Computed values

Compound  Case  Functional  Remark  Result
gaseous PMe2  name: dimethylphosphorus  binary-encounter-Bethe (BEB) theory on G0W0 levels//ωB97X-D3(BJ)  not checked against measurements  electron energy at the ionization cross section maximum 65 eV
single Zn adatom at a square-microfacet (A-type) step on the Ag(111) surface  -  transition-state theory on PBEsol with r²SCAN+rVV10's prefactor  the same calculation in r2SCAN+rVV10 missed its lab check on barriers; the prefactor is assumed, and may be tenfold off  k$_{ex}$,down per path (T = 25 °C) 5.9e+07 s⁻¹; k$_{ex}$,down per path (T = 100 °C) 4.6e+08 s⁻¹; k$_{ex}$,down per path (T = 250 °C) 4.7e+09 s⁻¹; k$_{ex}$,down per path (T = 400 °C) 1.7e+10 s⁻¹